Compound & Symmetry & Case & Method & Remark & Result \\
\hline
tetragonal ordered Sc$_{0.6}$In$_{0.4}$N & I4/mmm & (001) plane strained biaxially by +1.5% & GGA-PBE & - & volume 12 Å^3/atom \\
rhombohedral TiV$_2$RuO$_6$ & R3 & (0001) plane strained biaxially by +1% & PW91 & - & magnetic moment 0.4 μB/atom \\
ordered W$_{0.5}$Mo$_{0.5}$O$_3$ & - & 2D sheet, uniaxially strained by -2.4% along a shortest lattice vector & HSE06@PBE & - & calculated min. direct gap 4.110 eV \\
orthorhombic TiNb$_3$O$_8$ & Immm & at a pressure of 4 GPa & r²SCAN & - & a-axis lattice constant 5.911 Å; lattice parameter b 6.691 Å; unit-cell parameter c 6.842 Å; ρ 5.579 g/cm3; nearest-neighbor distance averaged over all atoms 1.967 Å; d$_{min}$(Nb–first shell) 1.985 Å \\
monoclinic Mg$_2$GeSiN$_4$ & Pc & at a pressure of 10 GPa & GGA-PBEsol & - & wavenumber of the lowest-lying optical phonon at the Brillouin zone centre (negative if imaginary) 166.6 cm⁻¹; average high-frequency dielectric constant 4.614; orientationally averaged refractive index in the long-wavelength limit 2.148 \\
HfTaSe4 & - & sheet & PET-MAD-S 1.6 (machine-learned potential) & - & ΔH$_f$ -1.2 eV per atom \\
trigonal HfSnS$_3$Se & P3m1 & +1.2% [1$\bar{1}$00] uniaxial strain & r2SCAN+rVV10 & - & hole effective mass m$_h$* harmonically averaged over directions 0.342 mₑ \\
HgSn3S4 & R-3m & - & TPSS & doubtful: the gap is so narrow that the bands may be crossed or inverted & calculated min. direct gap 0.178 eV \\